Calculated properties

crystal & system & functional & remark & reaction energy for dissociation at 0 K [eV] \\
\hline
gas-phase dissociation Zr(vinyl)4⁺ (rearranged) → Zr(vinyl)3 + C2H3⁺ & - & ωB97M-V//ωB97X-D3(BJ) & not checked against measurements & 6.47 \\
gas-phase dissociation SiH2(OMe)⁺ → SiH2⁺ + OCH3 & - & ωB97M-V//ωB97X-D3(BJ) & not checked against measurements & 5.71 \\
gas-phase dissociation Pt(PMe3)⁺ → Pt⁺ + PMe3 & - & ωB97M-V//ωB97X-D3(BJ) & not checked against measurements; unsure, as CCSD(T) disagrees; includes a large, rough spin-orbit shift & 4.85 \\
gas-phase reaction ZrH$_{3}$Cl⁻ → ZrH$_{2}$Cl⁻ + H & - & ωB97M-V//ωB97X-D3(BJ) & not checked against measurements; a ground state's spin is unsure & 3.19 \\
I⁻ + CCl$_{2}$Br dissociation channel of isolated CCl$_{2}$BrI⁻ & - & ωB97M-V//ωB97X-D3(BJ) & not checked against measurements & 0.40 \\
gas-phase dissociation nPrSH⁺ → nPr⁺ (rearranged) + SH & parent molecule: 1-propanethiol & ωB97M-V//ωB97X-D3(BJ) & not checked against measurements & 1.16 \\
gas-phase dissociation SnMeBr3⁺ → SnMeBr2 + Br⁺ & - & ωB97M-V//ωB97X-D3(BJ) & not checked against measurements & 5.00 \\
the gas-phase dissociation BCl2(NEtMe)⁻ → BCl(NEtMe) + Cl⁻ & - & ωB97M-V//ωB97X-D3(BJ) & not checked against measurements; the ion is at best metastable; a dipole-bound anion wouldn't show in this basis & 0.92 \\
gas-phase dissociation MgCl(NMe2)⁺ → MgCl + NMe2⁺ & - & ωB97M-V//ωB97X-D3(BJ) & not checked against measurements; a ground state's spin is unsure; the ion is taken intact, though it has a lower isomer & 4.12 \\
reaction Mo(C6H6)(CO)2⁺(g) → Mo(CO)2⁺(g) + C6H6(g) & - & ωB97M-V//ωB97X-D3(BJ) & not checked against measurements; far from the other functionals & 2.96 \\
gas-phase release of a singly charged oxygen cation from MoO$_{3}$⁺ to form MoO$_{2}$ & - & ωB97M-V//ωB97X-D3(BJ) & not checked against measurements & 8.49 \\
the gas-phase dissociation AlMe(NH2)2⁺ → Al(NH2)2⁺ + CH3 & - & ωB97M-V//ωB97X-D3(BJ) & not checked against measurements & 1.29 \\
the gas-phase dissociation Te(iPr)F⁻ → TeF⁻ + iPr & - & ωB97M-V//ωB97X-D3(BJ) & not checked against measurements & 1.00 \\
reaction ReS3⁺(g) → ReS2(g) + S⁺(g) & - & ωB97M-V//ωB97X-D3(BJ) & not checked against measurements & 5.91 \\
gas-phase dissociation SnMe(CF3)⁻ → Sn(CF3)⁻ + CH3 & - & ωB97M-V//ωB97X-D3(BJ) & not checked against measurements & 2.26 \\
F⁻ + Zr(NH$_{2}$) dissociation channel of isolated ZrF(NH$_{2}$)⁻ & - & ωB97M-V//ωB97X-D3(BJ) & not checked against measurements; a ground state's spin is unsure & 4.08 \\
gas-phase dissociation In(NEtMe)2⁻ → In(NEtMe) + NEtMe⁻ & - & ωB97M-V//ωB97X-D3(BJ) & not checked against measurements & 2.05 \\
gas-phase dissociation TaEt⁻ → Ta + C2H5⁻ & - & ωB97M-V//ωB97X-D3(BJ) & not checked against measurements; an atom's spin-orbit lowering may be too small & 2.97 \\
gas-phase dissociation AsH2(OEt)⁻ → AsH2⁻ + OEt & - & ωB97M-V//ωB97X-D3(BJ) & not checked against measurements; a structure keeps a stray imaginary mode; the ion is at best metastable & 1.20 \\
gas-phase reaction PH(CF$_{3}$)⁻ → P(CF$_{3}$)⁻ + H & - & ωB97M-V//ωB97X-D3(BJ) & not checked against measurements & 3.53 \\
unimolecular decomposition of the isolated SiH$_{2}$(OH)$_{2}$ cation to SiH$_{2}$(OH) + OH⁺ & - & ωB97M-V//ωB97X-D3(BJ) & not checked against measurements & 8.03 \\
gas-phase elimination of atomic oxygen from MnOF⁺ yielding MnF⁺ & - & ωB97M-V//ωB97X-D3(BJ) & not checked against measurements; spin-contaminated & 1.57 \\
O⁻ + ReBr dissociation channel of isolated ReOBr⁻ & - & ωB97M-V//ωB97X-D3(BJ) & not checked against measurements; includes a large, rough spin-orbit shift; a ground state's spin is unsure & 7.41 \\
the gas-phase dissociation Ti(NH2)3(NMe2)⁻ → Ti(NH2)2(NMe2) + NH2⁻ & - & ωB97M-V//ωB97X-D3(BJ) & not checked against measurements & 3.27 \\
gas-phase dissociation ZnH(NEtMe)⁻ → Zn(NEtMe) + H⁻ & - & ωB97M-V//ωB97X-D3(BJ) & not checked against measurements; the ion is at best metastable & 2.46 \\
gas-phase dissociation MoCp(allyl)⁺ → Mo(allyl) + Cp⁺ & - & ωB97M-V//ωB97X-D3(BJ) & not checked against measurements; a ground state's spin is unsure & 6.64 \\
I⁻ + CClI$_{2}$ dissociation channel of isolated CClI$_{3}$⁻ & - & ωB97M-V//ωB97X-D3(BJ) & not checked against measurements & 0.50 \\
gas-phase dissociation Sr(allyl)2⁻ → Sr(allyl)⁻ + allyl & - & ωB97M-V//ωB97X-D3(BJ) & not checked against measurements & 1.95 \\
gas-phase dissociation Ru(EtCp)2⁺ → Ru(EtCp)⁺ + EtCp & - & ωB97M-V//ωB97X-D3(BJ) & not checked against measurements & 4.56 \\
the gas-phase dissociation CoMe(CO)⁻ → Co(CO) + CH3⁻ & - & ωB97M-V//ωB97X-D3(BJ) & not checked against measurements; the double hybrid and the other functionals disagree; spin-contaminated & 3.79 \\
gas-phase dissociation Ti(NH2)2(NMe2)⁺ → Ti(NH2)(NMe2) + NH2⁺ & - & ωB97M-V//ωB97X-D3(BJ) & not checked against measurements; a structure keeps a stray imaginary mode & 9.04 \\
the gas-phase dissociation RhF2Cl⁺ → RhFCl + F⁺ & - & ωB97M-V//ωB97X-D3(BJ) & not checked against measurements & 9.12 \\